## regular Si-Si bond with added H and OH near the interface of Si4O5N2 on Si(001), z = 0.1 Å into amorphous Si4O5N2, with z = 0 at interface 2
hybrid DFT (HSE06) results
remark: one site in one model; its depth differs with its charge; this method missed its lab check
one third of the trace of the 29Si hyperfine tensor A, atom with the most spin, charge state +1: -362.1 MHz

## O vacancy near the interface of SiO2 on Si-strained Si0.75Ge0.25(110), at a depth of 2.6 Å in amorphous SiO2 from interface 2, 2-fold coordinated by Si
hybrid DFT (HSE06) results
remark: one site in one model; the carrier is trapped on other atoms nearby; its rebonding leaves an atom further out short of a bond; this method missed its lab check
one third of the trace of the 29Si hyperfine tensor A, atom with the most spin, charge state +1: -279.3 MHz

## N on Si's site with added H near the interface of nitrided SiO2 on Si(001), 2.6 Å into the Si from interface 1
hybrid DFT (HSE06) results
remark: one site in one model; this method missed its lab check
one third of the trace of the 29Si hyperfine tensor A, atom with the most spin, charge state -1: -440.5 MHz

## a Ge vacancy near the interface of pseudomorphic Si0.5Ge0.5 on Si(001), 7.7 Å into the Si0.5Ge0.5 from interface 1, at a site bonded to 3 Ge + 1 Si
hybrid DFT (HSE06) results
remark: one site in one model; this method missed its lab check
one third of the trace of the 29Si hyperfine tensor A, atom with the most spin, charge state -1: -447.7 MHz

## C dangling bond (backed by three Si, a C adatom over a second-layer C) with P in place of the C near the interface of SiO2 on the polar faces of 4H-SiC, 0.4 Å into the a-SiO2 from interface 1, (0001) Si face of 4H-SiC in contact with SiO2
hybrid DFT (HSE06) results
remark: one site in one model; this method missed its lab check
one third of the trace of the 29Si hyperfine tensor A, atom with the most spin, charge state -1: -776.2 MHz

## an N vacancy near the interface of Si3N4 on the polar faces of GaN, 3.7 Å into the amorphous Si3N4 from interface 2, the N face, (000-1), of GaN against Si3N4, at a site bonded to 3 Si
hybrid DFT (HSE06) results
remark: one site in one model; this method missed its lab check
one third of the trace of the 29Si hyperfine tensor A, atom with the most spin, charge state +2: -902.7 MHz

## S-treated OSi2≡Si dangling bond near the interface of the HfO2/SiO2 bilayer on Si(001), at a depth of 0.6 Å in Si, measured from interface 1 between its upper (001) face and SiO2
hybrid DFT (HSE06) results
remark: one site in one model; the passivant also bonds to other atoms; its rebonding leaves an atom further out short of a bond; this method missed its lab check
one third of the trace of the 29Si hyperfine tensor A, atom with the most spin, charge state 0: -243.6 MHz